When a (110) slab of Heusler HfPd2Sn (11.5 Å thick) is calculated with optB88-vdW (remark: doubtful: it includes the strain energy of another functional's geometry), the surface formation energy is 1.34 J/m^2.
When a (010) slab of Br3 K2 Tl1 [Immm] (6.5 Å thick) is calculated with GGA-PBEsol, the surface formation energy is 0.10 J/m^2.
We ran DFT-LDA on the (100) surface of CaAlSiN3 [P21] (14.7 Å film) (remark: doubtful: it includes the strain energy of another functional's geometry) and found that its surface formation energy is 1.71 J/m^2.
When the (010) surface of Rb2HOBr [P21/m] (8.8 Å film) is calculated with r²SCAN+rVV10, the surface formation energy is 0.31 J/m^2.
We ran HSE on a (001) slab of Co2 Ni1 [I4_1/amd] (5.2 Å thick) (remark: doubtful: it includes the strain energy of another functional's geometry) and found that its surface formation energy is 1.49 J/m^2.
When a (110) slab of In4 Rh5 Zr1 [P4/mmm] (6.9 Å thick) is calculated with r²SCAN, the surface formation energy is 1.28 J/m^2.
When a (100) slab of La1 O4 V1 [P4/nbm] (11.5 Å thick) is calculated with HISS (remark: doubtful: it includes the strain energy of another functional's geometry), the surface formation energy is 0.47 J/m^2.
When a (11-20) slab of Li1 O3 Re1 [R3c] (5.1 Å thick) is calculated with r²SCAN, the surface formation energy is 1.30 J/m^2.
We ran HSE on a (010) slab of Ba1 Ga1 Pd2 [Pmmn] (13.9 Å thick) (remark: doubtful: it includes the strain energy of another functional's geometry) and found that its surface formation energy is 0.90 J/m^2.
When the (001) surface of TaGe [P213] (5.1 Å film) is calculated with GGA-PBEsol, the surface formation energy is 2.04 J/m^2.
When the (010) surface of Ru3Ga2Al [Cmmm] (6.3 Å film) is calculated with PET-OMat-S (machine-learned potential), the surface formation energy is 1.58 J/m^2.
We ran PET-OMat-S (machine-learned potential) on a (101) slab of Ir1 Ni5 Pt4 [P4/mmm] (10.6 Å thick) and found that its surface formation energy is 2.20 J/m^2.
When a (100) slab of Al5 Ti1 [C2/m] (11.7 Å thick) is calculated with r²SCAN, the surface formation energy is 1.08 J/m^2.
We ran r²SCAN on a (100) slab of Ca3 In2 Mg2 [Immm] (9.3 Å thick) and found that its surface formation energy is 0.64 J/m^2.
When a (110) slab of Co1 Rh1 Sn1 Zn1 [F-43m] (6.4 Å thick) is calculated with GGA-PBEsol, the surface formation energy is 1.46 J/m^2.
When a (010) slab of O6 Th1 Ti1 Zr1 [Cm] (7.8 Å thick) is calculated with r²SCAN+rVV10 (remark: doubtful: it includes the strain energy of another functional's geometry), the surface formation energy is 1.21 J/m^2.
When a (11-20) slab of Ni1 Pt1 [P3m1] (8.0 Å thick) is calculated with GGA-PBEsol, the surface formation energy is 2.39 J/m^2.
When a (10-10) slab of Hf3 In3 Ti2 [P6_3/mcm] (14.2 Å thick) is calculated with PET-OMat-S (machine-learned potential), the surface formation energy is 1.48 J/m^2.
We ran optB88-vdW on a (0001) slab of Mo3 Ta4 [R-3m] (6.5 Å thick) (remark: doubtful: it includes the strain energy of another functional's geometry) and found that its surface formation energy is 3.06 J/m^2.
We ran HSEsol on a (100) slab of Au2 Ba2 Sn1 [Immm] (9.5 Å thick) (remark: doubtful: it includes the strain energy of another functional's geometry) and found that its surface formation energy is 0.64 J/m^2.
When the (11-20) surface of Sc3HfSn2C2 [P3m1] (5.0 Å film) is calculated with GGA-PBEsol, the surface formation energy is 1.88 J/m^2.
We ran r²SCAN+D3(BJ)+SOC on the (110) surface of Pt3Ag2 [I4/mmm] (7.8 Å film) (remark: doubtful: it includes the strain energy of another functional's geometry) and found that its surface formation energy is 2.04 J/m^2.
We ran r²SCAN on a (100) slab of Ba1 O8 Sr1 W2 [I-4m2] (11.8 Å thick) and found that its surface formation energy is 0.32 J/m^2.
We ran N12 on a (100) slab of Ge2 Ta1 Zr2 [P4/mbm] (10.4 Å thick) (remark: doubtful: it includes the strain energy of another functional's geometry) and found that its surface formation energy is 2.67 J/m^2.
We ran vdW-DF2 on a (110) slab of Rh1 V2 W1 [P4/mmm] (6.4 Å thick) (remark: doubtful: it includes the strain energy of another functional's geometry) and found that its surface formation energy is 2.08 J/m^2.
We ran GGA-PBEsol on the (110) surface of Sr4CaZn [P4/mmm] (11.1 Å film) and found that its surface formation energy is 0.45 J/m^2.
When a (100) slab of Co2 Ni3 Pd2 [Imm2] (6.4 Å thick) is calculated with r²SCAN, the surface formation energy is 2.08 J/m^2.
When a (11-20) slab of Cu1 Gd1 Ge1 [P6_3/mmc] (4.2 Å thick) is calculated with r²SCAN, the surface formation energy is 1.43 J/m^2.
We ran GGA-PBEsol on the (10-10) surface of Ni7Cu2 [P-62m] (5.9 Å film) and found that its surface formation energy is 2.08 J/m^2.
We ran DFT-LDA on the (11-20) surface of ScPo [P63/mmc] (4.0 Å film) and found that its surface formation energy is 0.66 J/m^2.
When a (11-20) slab of Au1 Ni2 Pt1 Sc4 [R-3m] (11.4 Å thick) is calculated with PET-OMat-S (machine-learned potential), the surface formation energy is 1.11 J/m^2.
We ran BEEF-vdW on a (110) slab of As1 Ca2 P1 Sn2 [P4mm] (11.8 Å thick) (remark: doubtful: it includes the strain energy of another functional's geometry) and found that its surface formation energy is 0.45 J/m^2.